Calculated properties

Within DFT-r2SCAN, an additional nickel atom in the amorphous HfSiO4 matrix (charge 0, mean over cells' lowest sites) (remark: this method missed its lab check; a learned potential made the glass) is found to have a distance from Ni to its nearest atom of 1.84 Å. Within DFT-r2SCAN, F on O's site next to Sc on Hf's site in HfZrO4 (Pc) (polar orthorhombic phase, Hf and Zr in alternate (001) planes, charge -2, on the O site with 2 Zr at 2.04 to 2.16 Å and 1 Hf at 2.13 Å, atom: Sc with 6 O at 2.06 to 2.25 Å and 1 F at 2.27 Å, part of the defect) is found to have a Bader charge of Sc (ground state) of 2.12 e. Within HSE06 on r2SCAN geometries, a Zn atom (bonded to 4 O; 3.65 Å from the defect) at an O vacancy (charge 0; the missing O was bonded to 2 Ga and 2 Zn; nearest metals Ga at 1.5 Å, Zn at 1.5 Å, Ga at 1.9 Å, Zn at 2.9 Å and Ga at 3.5 Å) in amorphous Ga-Zn oxide (Ga:Zn = 1:2) (remark: such values missed their lab check; a learned potential made the glass) is found to have a quadrupole coupling C_Q of ⁶⁷Zn of -25.6 MHz. As on N's site next to Cd on Ga's site in wurtzite GaN (P63mc) (charge 0, spin 1/2, about Cs symmetry, nucleus: Cd with 3 N at 2.12 to 2.13 Å and 1 As at 2.47 Å, part of the defect, 2.47 Å from the atom with the most spin) was studied in DFT-HSE06, where its net spin on the atom (in its Voronoi cell) equals 0.099 electrons, its net s spin on the atom (in its PAW sphere) equals -0.009 electrons, its net p spin on the atom (in its PAW sphere) equals 0.049 electrons, its net d spin on the atom (in its PAW sphere) equals 0.043 electrons and its net f spin on the atom (in its PAW sphere) equals 0.005 electrons. Within PW6B95-D3(BJ)//ωB97X-D3(BJ), the vapor-phase protonolysis of Zr(N(CH3)2)4 with HCOOH, yielding Zr(N(CH3)2)3(HCOO) + HN(CH3)2 (remark: the same calculation in ωB97M-V missed its lab check on transition metals' reaction enthalpies) is found to have a reaction enthalpy at 298 K of -109.2 kJ/mol. Within DFT-HSE06, the point defect Fe_{Al} in wurtzite AlN (No. 186) (net spin 5 μB at charge 0 and 4 μB at charge -1) is found to have a mass-weighted displacement ΔQ between the charge states (0/-1) of 0.79 amu^½ Å and a largest displacement of an atom between the charge states (0/-1) of 0.10 Å. An O atom (bonded to 2 Ga and 1 Zn; 2.87 Å from the defect) at an O vacancy holding one H (charge +1; as H on metal; the missing O was bonded to 2 Ga and 1 Zn; nearest metals Ga at 1.7 Å, Zn at 2.0 Å, Ga at 2.5 Å, Zn at 2.9 Å and Ga at 3.1 Å) in gallium zinc oxide (amorphous, 2 Ga per 1 Zn) was studied in HSE06 on r2SCAN geometries (remark: such values missed their lab check; a learned potential made the glass; includes a lasting rearrangement of the glass), where its quadrupole coupling C_Q of ¹⁷O equals 4.85 MHz. Within r2SCAN+rVV10 on rev-vdW-DF2 geometries, an ordered monolayer of the carboxylic acid C7H6O2 (R-COOH → RCOO* + ½ H2, R = phenyl) on bare Pd(111) surface (remark: this kind of calculation missed its lab check; r2SCAN+rVV10's magnetism here may be an artefact; at one density or more, without spin, though the layer may be magnetic) is found to have a packing density with the lowest energy per molecule (out of 3.81, 4.36 and 5.09) of 5.09 molecules/nm². Within r2SCAN on r2SCAN+rVV10 geometries, the reaction Si-O + HF → Si-F + H-O of one molecule with one Si-O bond in vitreous Na2Si2O5 (at one 1.64 Å bond picked as typical, with the attacked Si bonded to 4 O, and the leaving O to 2 Si at an angle of 130° to the bond) (remark: the same calculation in r2SCAN+rVV10 missed its lab check on reaction energies; a learned potential made the glass; other bonds change too; the search is unsure in glasses with a metal) is found to have a reaction energy (from the free gas and the empty glass, negative if favourable) of 0.29 eV. A gain peak (mostly the symmetric C-H stretch of CH3 bonded to C) in the infrared difference spectrum (after less before, reacting groups only, field normal to the surface, 20 cm-1 line width) of the step O-H* + AlEt3 → O-AlEt2* + C2H6 on hydroxylated monoclinic HfO2(-111), with 2.3 terminal OH and 2.3 bridging OH per nm² (1.3 nm² cell) was studied in r2SCAN+rVV10 (remark: such values missed their lab check in r2SCAN+rVV10; the product may have lower forms), where its harmonic wavenumber equals 2973 cm-1. Within DFT-HSE06, the Si vacancy (V_Si) near the Al2O3/4H-SiC(0001) interface (4.0 Å into the 4H-SiC from interface 2, the C face, (000-1), of 4H-SiC against Al2O3, at a site bonded to 4 C) (remark: one site in one model; the defect moves or rebonds away from this site; involves a charge that breaks a bond of the interface's own; this method missed its lab check) is found to have an isotropic C-13 hyperfine coupling of the atom with the most spin (charge state -3) of 127.3 MHz. A recoiling Ga atom in InGaAs2 (CuAu-ordered zinc blende structure, bonded to 4 As, 144-atom cell at 0 K, kicked along [-0.61 -1 0.69], 12° from pointing at a bonded neighbour, on a line that passes 0.5 Å from the As atom 2.4 Å ahead, one trajectory after a recoil of 15.7 eV) was studied in r2SCAN molecular dynamics, where its potential energy over the perfect crystal's (at 58.98 fs) equals 6.63 eV, its potential energy over the perfect crystal's (at 87.72 fs) equals 9.05 eV, its potential energy over the perfect crystal's (at 132.87 fs) equals 11.01 eV, its potential energy over the perfect crystal's (at 192.89 fs) equals 12.78 eV, its potential energy over the perfect crystal's (at 290.39 fs) equals 10.81 eV and its potential energy over the perfect crystal's (at 440.39 fs) equals 9.56 eV. An N atom (bonded to 2 C and Sn, and to Mg of the surface; one of 3 alike) of intact adsorbed Sn(NMe2)4 on bare (100) face of MgO (coverage 0.71 per nm²) was studied in PBEsol ΔSCF on r2SCAN+rVV10 geometries (remark: not checked against measurements), where its core-level N 1s binding-energy shift (relative to N bonded to 2 C and Sn in gaseous Sn(NMe2)4) equals -0.65 eV. rock salt Zn0.67Mg0.33O with S on 4.17% of the anion sites (stress-free, one quasi-random Zn32Mg16O46S2 cell) was studied in r2SCAN+rVV10, where its mean Bader charge of Zn equals 1.30 e, its mean Bader charge of Mg equals 1.75 e, its mean Bader charge of O equals -1.47 e and its mean Bader charge of S equals -1.04 e. The band of the antisymmetric N-C stretch of CH3 bonded to N (mixed with the rock of CH3 bonded to N; the 2nd highest in wavenumber of 3 such; one mode per cell) at the reacting site after the step Hf-O-H* + SiH(NMe2)3 → Hf-O-SiH(NMe2)2* + HNMe2 (earlier: HfCl4 binds at O-H and loses Cl as HCl, then H2O replaces the grafted group's Cl with OH, releasing HCl (three times)) on hydroxylated α-cristobalite SiO2(101) (single silanols, 4.9 OH/nm²) (1.6 nm² cell) was studied in DFT-PBEsol (remark: not checked against measurements; the product may have lower forms; rough, from few k-points), where its infrared intensity (per cell, summed over both in-plane directions) equals 27 km/mol. Within LAK on r2SCAN geometries, an In atom (bonded to 6 O at 2.10 to 2.32 Å) in amorphous multicomponent oxide with In, Ga and Zn cations in a mole ratio of 10:1:1 (defect-free, quenched sample 6) (remark: such values missed their lab check, which had only other elements; a learned potential made the glass) is found to have a quadrupole coupling C_Q of ¹¹⁵In of 209 MHz.